Calculated properties

formula	space group	theory	remark	ω_max(Γ) [cm^-1]
Ta3Sm2NdO12	P2/c	DFT (r2SCAN)	without LO-TO splitting	811
TaNiNdCaO6	P2_1	r²SCAN+U	without LO-TO splitting	784